First-principles data

compound; space group; system; functional; remark; result
overall reaction RhH(PF3)4(g) + (1/4)CH3CH2OH(g) → Rh(s) + 4PF3(g) + (1/2)CH4(g) + (1/4)H2O(g); -; -; ωB97M-V with measured sublimation enthalpies; this method missed its lab check; reaction enthalpy at 298 K 1.07 eV
HI(ads) on W(110); -; -; optB88-vdW//rev-vdW-DF2; the same calculation in rev-vdW-DF2 missed its lab check; adsorption energy (negative if bound) -0.79 eV
the reaction RhCl(PF3)2* → Rh(PF3)2* + Cl* on Si-terminated MnP-type RhSi(011) (axes b < a < c); -; -; RPBE//rev-vdW-DF2; this method puts whole depositions too far uphill; reaction energy (each species adsorbed separately) -0.41 eV
gaseous CF3COF; -; name: trifluoroacetyl fluoride; ωB97M-V//ωB97X-D3(BJ); -; "O 2p share of the orbital emptied by vertical ionization 68 %; F 2p share of the orbital emptied by vertical ionization 19 %; C 2p share of the orbital emptied by vertical ionization 6 %; C 2s share of the orbital emptied by vertical ionization 4 %; root-mean-square radius of the orbital emptied by vertical ionization 1.4 Å"
one P solute atom at a substitutional site 3.4 Å under the FM Ni(100) surface; -; -; BEEF-vdW on rescaled rev-vdW-DF2 geometries; the same calculation in rev-vdW-DF2 missed its lab check on pure metals; "substitution energy (P taken from gaseous PH3 minus 3/2 H2, Ni returned to ferromagnetic solid Ni) -1.03 eV; segregation energy (from the like site 5.2 Å deep, negative if this site is favored) 0.02 eV"
a-Si3N4 surface bearing 4.3 NH2 groups and 4.3 NH groups per nm²; -; "reaction N-H* + Ru(EtCp)2 → N-Ru(EtCp)* + EtCpH (Ru(EtCp)2 = bis(ethylcyclopentadienyl)ruthenium) at a full inhibitor layer of acetic acid (bound by AcOH + NH2* → C2H3O2* + NH3; 4.3 per nm²), 1.16 nm² cell"; ωB97M-V//r2SCAN+rVV10; "not checked against measurements; a spectator ligand has slipped on or left its metal; its edge-sharing tetrahedra may be unusually reactive; one patch of a glass that a learned potential made; the slab has a lower form"; "transition-state energy (relative to the separated reactants) 2.48 eV; activation barrier (from the adsorbed state) 3.48 eV; shift of the transition-state energy by the inhibitor (inhibited less uninhibited surface, each at its best site) 0.50 eV"
4H-SiC; P63mc; B on C's site next to N on C's site, 4H polytype, charge +1, spin 1/2, on the hexagonal site of C and the quasi-cubic site of C, about C1 symmetry, nucleus: B with 4 Si at 1.92 to 2.00 Å, part of the defect and with the most spin; r2SCAN on HSE06 geometries; -; "quadrupole coupling eQVzz/h of ¹¹B 1.70 MHz; net spin on the atom (in its Voronoi cell) 0.290 electrons"
CH3C(CH2)CH2_ads → TMM_ads + H_ads on the (111) face of Cu; -; tmm: trimethylenemethane; optB88-vdW//rev-vdW-DF2; the same calculation in rev-vdW-DF2 missed its lab check; activation barrier from the adsorbed reactant 1.16 eV
Si (silicon); -; Fe in an interstitial position complexed with H in an interstitial position, net spin 2 μB at charge +1 and 3 μB at charge 0, in a metastable form at charge 0; DFT-HSE06; "one vibration describes it poorly; from an extrapolated curve; such barriers missed their lab check, and real ones can be far lower"; "classical capture barrier from the configuration-coordinate curves (electron capture at charge +1) 0.00 eV; Marcus capture barrier (electron capture at charge +1) 0.00 eV"
an N dangling bond (backed by two Si) near the interface of Si3N4 on the polar faces of Al0.25Ga0.75N; -; 3.3 Å into the amorphous Si3N4 from interface 1, the metal face, (0001), of Al0.25Ga0.75N against Si3N4, total charge 0, reaction: N• + H2 → N-H + H; DFT-HSE06; "one path at one site in one model; not checked against measurements"; "energy of the initial state relative to the neutral dangling bond alone and H2 in the gas 0.51 eV; energy of the transition state relative to the neutral dangling bond alone and H2 in the gas 0.74 eV; energy of the final state relative to the neutral dangling bond alone and H2 in the gas -0.07 eV; reaction energy from separated reactants to separated products -0.26 eV"
metal-ferroelectric-metal stack of (111)-oriented Pca2_1 Hf0.5Zr0.5O2 and Rh(111) electrodes at zero bias; -; 8 cation planes thick, ordered alloy, fcc Rh strained to fit the film, abrupt single-domain model, polarization counted from cubic fluorite, planes counted from the interface that the polarization points away from; r2SCAN+rVV10; not checked against measurements; "density of states at the Fermi level in cation plane 7 0.0043 per eV per cation; density of states at the Fermi level in cation plane 8 0.078 per eV per cation"
bare Ru(0001); -; "F atom (bonded to C, and to Ru of the surface; F-C 1.41 Å, F-surface Ru 2.41 Å) of intact adsorbed hexafluorobutadiene, coverage 0.99 per nm²"; RPBE ΔSCF on r2SCAN+rVV10 geometries; not checked against measurements; core-level F 1s binding-energy shift (relative to F bonded to C in gaseous C4F6, 1.35 Å from its heavy neighbour, after adding the adsorbate-free surface's work function) -2.95 eV
CH3CHCH2* on Al-terminated θ-CuAl2(001); -; -; rev-vdW-DF2; this method missed its lab check on binding energies; "harmonic free energy of adsorption at 10 Pa (200 °C) 0.21 eV; harmonic free energy of adsorption at 10 Pa (300 °C) 0.48 eV; harmonic free energy of adsorption at 10 Pa (400 °C) 0.74 eV"
I-covered Ag(111) at a coverage of 1.2 I atoms/nm², starting from the clean surface; -; reaction HI(g) → I(surface) + 1/2 H2(g), 0.86 nm² cell; RPBE//r2SCAN+rVV10; r2SCAN+rVV10 missed its lab check; mean reaction energy (from zero up to this coverage) -0.88 eV
near-interfacial V_O in an amorphous Al2O3/InGaZnO4 bilayer, both layers amorphous; -; 1.6 Å into the amorphous InGaZnO4 from interface 2, total charge +1, reaction: H in the O vacancy → the vacancy + H on a nearby anion; DFT-r2SCAN; "one path at one site in one model; the products have a lower arrangement; only H's modes are counted; not checked against measurements"; "zero-point correction to the forward barrier (with hydrogen) -0.054 eV; zero-point correction to the forward barrier (with deuterium) -0.038 eV; zero-point correction to the reverse barrier (with hydrogen) -0.179 eV; zero-point correction to the reverse barrier (with deuterium) -0.127 eV; zero-point correction to the reaction energy (with hydrogen) 0.125 eV; zero-point correction to the reaction energy (with deuterium) 0.088 eV"
initially clean MgO(100) with 11.4 adsorbed HBr molecules per nm²; -; removal of one surface atom as MgBr2(g), 1.41 nm² cell; r2SCAN+rVV10; "not checked against measurements; a rebuilt layer, which a real surface needn't reach; an upper bound"; removal energy (at the easiest site found, with any ligands taken from the surface) 3.05 eV
electron-attachment-induced fragmentation of vapor-phase GeH2(GeH3) into GeH(GeH3)⁻ and neutral H; -; -; B2GP-PLYP-D3(BJ)//ωB97X-D3(BJ); not checked against measurements; thermochemical threshold energy at 0 K 0.90 eV
trigonal V2N (divanadium nitride); P-31m; bound H–vacancy pair, with the vacancy on the N site,, the lowest of the inequivalent N sites, H next to 6 V; PBEsol on rescaled r2SCAN geometries; not checked against measurements; "binding energy of interstitial H to the vacancy (positive if they attract, without zero-point energy) 0.59 eV; binding energy of interstitial H to the vacancy (positive if they attract, with zero-point energy from r2SCAN) 0.58 eV"
a-InGaZnO4 (cooling rate 270 K/ps); -; "In atom (neighbours O at 2.09, 2.12, 2.12, 2.22, 2.22 and 2.34 Å; nearest metal Ga at 3.13 Å; 4.75 Å from the defect) at an O vacancy (charge +1; the missing O was bonded to 1 In, 1 Ga and 1 Zn; nearest metals Zn at 1.7 Å, Ga at 2.1 Å, In at 2.5 Å, Ga at 3.2 Å and Ga at 3.5 Å)"; DFT-r2SCAN; "not checked against measurements; a learned potential made the glass; this method's Ga and In couplings were 30 to 70% too small in two measured radicals; the isotropic part lacks core polarization; this form is never the stable one in HSE06"; "isotropic ¹¹⁵In hyperfine coupling 70.9 MHz; principal ¹¹⁵In hyperfine value (smallest in size) 67.3 MHz; principal ¹¹⁵In hyperfine value (middle in size) 67.8 MHz; principal ¹¹⁵In hyperfine value (largest in size) 77.7 MHz"
elementary step CH2NCH* + * → CH2N* + CH* on Si-terminated TaSi2(10-12); -; -; optB88-vdW//rev-vdW-DF2; "not checked against measurements; the surface itself rearranges"; reaction energy (each species adsorbed separately) -0.73 eV
cubic SrTiO3 (strontium titanate); Pm-3m; cubic perovskite structure, in tension along [111], other stresses relaxed; DFT-r2SCAN; "in r2SCAN the structure is unstable, or nearly so, even before it's strained; run without spin, though a magnetic state lies lower at the highest stress; on a coarse k-mesh that may miss the band edges"; band gap (at r2SCAN's highest stress) 0.02 eV
zinc-blende Si0.5Ge0.5; -; missing Si atom complexed with H in an interstitial position, an ordered alloy, charge -2, spin 1/2, about Cs symmetry, nucleus: H with 1 Ge at 1.54 Å, part of the defect, 2.69 Å from the atom with the most spin; r2SCAN on HSE06 geometries; -; "isotropic ¹H hyperfine coupling a 0.03 MHz; axial ¹H hyperfine coupling b (A∥ = a + 2b) -1.68 MHz; net spin on the atom (in its Voronoi cell) 0.029 electrons"
Zr on Ta's site in amorphous Ta4N5; -; mean over sites; RPBE on r2SCAN geometries; "not checked against measurements; a learned potential made the glass; sites were chosen for an easy hop of the host's atom"; "binding energy to a neighbouring Ta vacancy (positive if they attract) 0.10 eV; barrier to hop into a neighbouring Ta vacancy 0.86 eV; activation energy of the vacancy hop relative to Ta's own (barrier difference less binding) -0.23 eV"
surface reaction Al(C2H5)3F* + TiF3* → Al(C2H5)2F* + Ti(C2H5)F3* on the Al-terminated γ-TiAl(110) surface; -; -; harmonic transition-state theory on rev-vdW-DF2; this method missed its lab check on barriers; log10 of the backward rate constant in s⁻¹ (300 °C, per site at unit coverages) 0.1